First-principles data

Within r²SCAN + transition-state theory with a kT/h prefactor, a regular Si-O bond in the near-interface region of SiO2 on the polar surfaces of Al0.25Ga0.75N (1.4 Å into the amorphous SiO2 from interface 2, the N face, (000-1), of Al0.25Ga0.75N against SiO2, total charge 0, reaction: Si-O + H2 → Si-H + H-O) (remark: one path at one site in one model; the bonds that change differ from those named; the products have a lower arrangement; not checked against measurements) is found to have a log10(k_rev/s⁻¹) with zero-point energy correction at 125 °C of -0.1 and a log10(k_rev/s⁻¹) with zero-point energy correction at 400 °C of 5.4.

the reaction Co(CO)4* → Co(CO)3* + CO* on Co/Si-terminated CoSi(100) precovered with 2.6 N(CH3)2 per nm² (1.17 nm² cell) was studied in harmonic transition-state theory on RPBE//rev-vdW-DF2 (remark: an adsorbed state may be short-lived; it may split as it lands; the barrier may be too high, as the path starts above the reactants' lowest state; the saddle is mainly another motion than the bond's breaking; may be too fast, as any rise to the separated fragments isn't counted), where its 200 °C forward rate constant, log10(k/s⁻¹) equals 4.4, its 300 °C forward rate constant, log10(k/s⁻¹) equals 5.8 and its 400 °C forward rate constant, log10(k/s⁻¹) equals 6.8.

Within HSE06, P on Si's site near the interface of SiO2 on Si(001) (model 3) (1.5 Å from interface 2 in a-SiO2, coordinated by 4 O) (remark: one site in one model) is found to have an integrated spin density in charge state +1 of 0.00 Bohr magnetons, a shortest bond length of the P atom, to O, charge state +1 of 1.522 Å and a Q(P) from IAO analysis, charge state +1 of 2.24 e.

One impact of a neutral 25 eV He atom on rearranged form of bare β-Si3N4(0001) (incident along the normal, on a line that passes 1.78 Å from N 0.8 Å below the top and 0.46 Å from Si 1.9 Å below the top, slab at 0 K, depths below the host's highest atom, negative above it) was studied in r²SCAN molecular dynamics (remark: the pseudopotentials make the closest collision's repulsion too low; one trajectory, not a mean), where its potential energy gained by the system at time 83.7 fs equals 3.65 eV.

Within ωB97X-D3(BJ), the transition state of the gas-phase oxidative addition PtCl2(CO) + H2S → PtH(SH)Cl2(CO) (singlet path) is found to have an absolute value of the imaginary frequency of 514 1/cm, a length of the additional C-S bond between the two reactants of 4.25 Å, a Mayer bond order of the additional C–S bond between the two reactants of 0.14 and a net charge of the first reactant fragment from Hirshfeld population analysis of 0.00 e.

Within a collision-limit estimate on CCSD(T)//PBE0-D3(BJ), the gas-phase reaction AlCl2(O2CH) → AlCl2 + O2CH (remark: not checked against measurements; a large T1 diagnostic; the program warned about an electronic state) is found to have an upper bound on log10(k∞/s⁻¹) at 200 °C of -44.1, an upper bound on log10(k∞/s⁻¹) at 300 °C of -33.0 and an upper bound on log10(k∞/s⁻¹) at 400 °C of -25.2.

Within TASK, V_O near the orthorhombic HfO2(100)/amorphous Al2O3 interface (o-HfO2, 0.1 Å from interface 2, 1×Al + 2×Hf coordination) (remark: one site in one model; a metastable level in HSE06; includes a wider rearrangement of the stack; the same calculation in HSE06 missed its lab check) is found to have a (-1/-2) charge transition level above the VBM of orthorhombic HfO2 of 5.18 eV.

Within transition-state theory on r²SCAN+rVV10, the reaction C2H4(g) → C2H4* (addition to dangling bonds; one C atom bonds to the bare site) at a bare Si atom on otherwise H-covered 3C-SiC(001)-2×1 (H on an adjacent Si, 1.52 nm² surface cell) (remark: this method missed its lab check on barriers) is found to have a common logarithm of the barrier-crossing frequency per free site, in s⁻¹, from the gas at 1 Torr and 1100 °C of 3.2, a common logarithm of the barrier-crossing frequency per free site, in s⁻¹, from the gas at 1 Torr and 1350 °C of 3.3 and a common logarithm of the barrier-crossing frequency per free site, in s⁻¹, from the gas at 1 Torr and 1600 °C of 3.3.